Simulation summary

## P$\bar{4}$m2 InGaSb$_2$(100) [zincblende (110)] on top of P6$_3$/mmc BN(0001)
r2SCAN+rVV10 with HSE06 band edges results
valence band lineup (film measured from the substrate): 2.44 eV
conduction band lineup (film measured from the substrate): -2.96 eV

## P63/mmc Cr2AlC(0001) on Fm-3m HfO2(111)
r2SCAN+rVV10 results
remark: this method failed a lab check: work of separation
work of separation: 2.11 J/m^2

## F$\bar{4}$3m InSb(110)/P$\bar{4}$m2 AlInAs$_2$(112) [zincblende (110)] junction
r2SCAN+rVV10 results
work of separation: 0.658 J/m^2
minimum interfacial distance: 2.66 Å
interface dipole potential: -0.234 eV

## monolayer InSe on NbC(100)
r2SCAN+rVV10 results
unrelaxed W$_{sep}$: 0.512 J/m^2
sheet-to-surface distance: 3.09 Å
contact work function: 3.66 eV
VL shift on addition of the two-dimensional layer: 0.466 eV

## rhombohedral Ca$_2$Sn$_3$O$_8$ (space group R$\bar{3}$m)
a fit to the RPA's screening (on r2SCAN's bands) results
inverse range of the dielectric screening: 1.39 Å⁻¹

## P2/c InNbO$_4$(010) with an I4/mmm MoSi$_2$(001) overlayer
r2SCAN+rVV10 with HSE06 band edges results
remark: this method failed a lab check: a barrier's change between two metals on one substrate
φ$_{Bn}$: 0.623 eV
φ$_{Bp}$: 4.25 eV

## HfS2 on PtSeS
r2SCAN+rVV10 results
interface binding energy: 14.3 meV/Å²
separation between the two sheets: 3.29 Å
interface dipole energy: -0.0150 eV

## Fm$\bar{3}$m Pt(110)/Pm$\bar{3}$m PbTiO$_3$(110) junction, fit 4
r2SCAN+rVV10 results
remark: this method failed a lab check: work of separation
work of separation: 1.50 J/m^2

## P3$_1$21 Se(10$\bar{1}$0)/C2/c Nb$_2$O$_5$(001) junction
r2SCAN+rVV10 results
work of separation: 0.289 J/m^2
minimum interfacial distance: 2.78 Å
interface dipole potential: -0.455 eV

## Pnma Pd$_3$B(110)/Ccce AuSn$_4$(010) junction
r2SCAN+rVV10 results
work of separation: 2.21 J/m^2
minimum interfacial distance: 2.31 Å
contact potential across the interface: 0.662 eV

## Pm$\bar{3}$m SrMg(100)/Fm$\bar{3}$m Ni(111) junction, fit 3
r2SCAN+rVV10 results
work of separation: 2.52 J/m^2
minimum interfacial distance: 2.42 Å
contact potential across the interface: -1.56 eV

## InP/Hg$_{0.25}$Cd$_{0.75}$S$_{0.4375}$Se$_{0.5625}$ interface, (110) orientation, at the in-plane lattice constant of Hg$_{0.25}$Cd$_{0.75}$S$_{0.4375}$Se$_{0.5625}$
HSE06 + spin-orbit coupling results
valence band lineup (first layer measured from the second layer): 0.474 eV
calculated band gap E$_g$ of the first layer: 1.04 eV
calculated band gap E$_g$ of the second layer: 1.17 eV

## Cc Cu$_2$GeSe$_3$(010)/P4mm BaTiO$_3$(110) junction
r2SCAN+rVV10 results
work of separation: 1.10 J/m^2
minimum interfacial distance: 1.82 Å
interface dipole potential: 1.49 eV

## Cr/Ga$_2$AsP(001) interface
r2SCAN results
interface energy: 1.51 J/m^2

## F$\bar{4}$3m BeSe(110) on top of P4mm BaTiO$_3$(100)
r2SCAN+rVV10 with HSE06 band edges results
valence band lineup (film measured from the substrate): 1.56 eV
conduction band lineup (film measured from the substrate): 1.61 eV

## P4/mmm TiAlN$_2$(001) [rock salt (100)]/Fm$\bar{3}$m MgO(100) junction, fit 2
r2SCAN+rVV10 results
minimum interfacial distance: 1.93 Å
interface dipole potential: 1.06 eV

## Im$\bar{3}$m Mo(110)/F$\bar{4}$3m CdSe(110) junction
r2SCAN+rVV10 results
remark: this method failed a lab check: work of separation
work of separation: 1.94 J/m^2

## R3m GeTe(11-20) on P21/m ZrS3(001)
r2SCAN+rVV10 results
work of separation: 0.273 J/m^2
minimum interfacial distance: 3.53 Å
interface dipole potential: -0.0900 eV

## P6$_3$/mmc Co(0001)/Fd$\bar{3}$m Si(111) junction
r2SCAN+rVV10 results
minimum interfacial distance: 2.22 Å
interface dipole potential: 0.309 eV

## F$\bar{4}$3m ZnSe(110)/Im$\bar{3}$ IrP$_3$(110) junction
r2SCAN+rVV10 results
work of separation: 1.27 J/m^2
minimum interfacial distance: 2.34 Å
interface dipole potential: 0.521 eV

## Ru on Ge(110)
r2SCAN with HSE06 band edges results
φ$_{Bn}$: 0.383 eV
φ$_{Bp}$: 0.270 eV
experiment: Ru on Ge: Schottky barrier for electrons 0.38 eV (300 K, n-type; average where reported values spread)

## P6$_3$/mmc LiNbO$_2$(0001) on top of Fm$\bar{3}$m K$_2$Te(111)
r2SCAN+rVV10 with HSE06 band edges results
valence band lineup (film measured from the substrate): 2.21 eV
conduction band lineup (film measured from the substrate): 1.79 eV

## Pnma LaRhO3(100) on Fm-3m AgCl(110)
r2SCAN+rVV10 results
work of separation: 1.49 J/m^2
minimum interfacial distance: 2.08 Å
interface dipole potential: 0.197 eV

## two-layer GaSiTe$_3$ slab
r2SCAN+rVV10 results
normal stiffness: 42.5 GPa/nm
in-plane interlayer spring constant per unit area (k$_∥$): 11.3 GPa/nm
vdW gap between facing atomic planes: 3.53 Å

## P$\bar{6}$m2 ZrTe(10$\bar{1}$1)/P6/mmm MgB$_2$(10$\bar{1}$1) junction
r2SCAN+rVV10 results
work of separation: 2.12 J/m^2
minimum interfacial distance: 2.26 Å
contact potential across the interface: -0.338 eV

## rhombohedral BiGeTe$_3$ (space group R$\bar{3}$)
r2SCAN+D4 results
in-plane strain for the best simple symmetry-conserving match to (0001)-oriented MoS$_2$: 13.97 %

## Cd(0001)/tetragonal zirconia-structured ZrO$_2$(101) stack
r2SCAN+rVV10 results
separation between the metal and substrate slabs: 2.71 Å

## Na$_{0.5}$K$_{0.5}$TaO$_3$/Na$_{0.5}$K$_{0.5}$SbO$_3$ interface, (001) orientation, at the in-plane lattice constant of LaGa$_{0.25}$Sc$_{0.75}$O$_3$
a dielectric-dependent hybrid + spin-orbit coupling results
valence band lineup (first layer measured from the second layer): 0.245 eV
calculated band gap E$_g$ of the first layer: 3.80 eV
calculated band gap E$_g$ of the second layer: 1.76 eV

## Fm-3m Pt(111) on Fm-3m Na2S(111)
r2SCAN+rVV10 with HSE06 band edges results
remark: this method failed a lab check: a barrier's change between two metals on one substrate
φ$_{Bn}$: 0.936 eV
φ$_{Bp}$: 2.65 eV

## In$_{0.4375}$Ga$_{0.5625}$As$_{0.3125}$P$_{0.6875}$/Ga$_{0.5625}$In$_{0.4375}$P interface, (001) orientation, at the in-plane lattice constant of GaAs
HSE06 + spin-orbit coupling results
conduction band lineup (second layer measured from the first layer): 0.157 eV
valence band lineup (first layer measured from the second layer): 0.233 eV
calculated band gap E$_g$ of the first layer: 1.57 eV
calculated band gap E$_g$ of the second layer: 1.95 eV

## Ibam Na$_3$AgO$_2$(001) with a P4/mmm MnPt(110) overlayer
r2SCAN+rVV10 with HSE06 band edges results
remark: this method failed a lab check: a barrier's change between two metals on one substrate
φ$_{Bn}$: 1.07 eV
φ$_{Bp}$: 1.23 eV

## P$\bar{3}$m1 CaZn$_2$P$_2$(0001)/Fm$\bar{3}$m SrF$_2$(111) junction
r2SCAN+rVV10 results
work of separation: 0.898 J/m^2
minimum interfacial distance: 2.13 Å
interface dipole potential: 1.45 eV